DFT results

Calculations on Zr5CN4 [R-3m] with PET-OMAD-S (machine-learned potential) yield a Hill shear modulus of 139.2 GPa, a Hill-averaged Young's modulus of 348.1 GPa, a C11 of 410.1 GPa, a C12 of 129.5 GPa, a C13 of 160.1 GPa and a C33 of 372.8 GPa.